V₅Te₈ (C2/m, monoclinic) by DFT-HSE06 -> largest spin moment on one atom 2.070 μB
Pt₂Re₂Se₅Te₃ (P3m1, trigonal) by r2SCAN+SOC (remark: doubtful) -> largest spin moment on one atom 2.290 μB
MoGd₂O₆ (I4̄2m, tetragonal), at 12 GPa by DFT-PBEsol -> largest spin moment on one atom 6.774 μB
CrWO4 (P-1) by DFT-HSE06 -> largest spin moment on one atom 2.853 μB
UTlF₆ (R3̄, rhombohedral) by DFT-r2SCAN -> largest spin moment on one atom 0.875 μB
Pt3Au3NiSn (Amm2) by DFT-r2SCAN -> largest spin moment on one atom 0.900 μB
BaSrLaFeO6 (F-43m) by DFT-PBEsol (remark: not the ground state) -> largest spin moment on one atom 2.388 μB
Mg2MnCl6 (C2/m), spins alternating (001) planes by r2SCAN+rVV10 -> largest spin moment on one atom 4.521 μB, energy relative to the ferromagnetic start -0.12 meV per Mn atom
CeRbS₂ (R3̄m, rhombohedral), +4.5% shear strain between [11-20] and [0001] by r2SCAN+SOC -> largest spin moment on one atom 0.975 μB, largest orbital moment on one atom, in size 0.191 μB
VNiO₄ (P2/c, monoclinic), -2.25% uniaxial strain along [010] by DFT-HSE06 -> largest spin moment on one atom 0.914 μB
LiFeHfSnO6 (R3), on the lattice of LiFeHfTiO6 by HSEsol -> largest spin moment on one atom 4.225 μB
Pb2MnZnO2SeS (P3m1) by Hartree-Fock -> largest spin moment on one atom 4.708 μB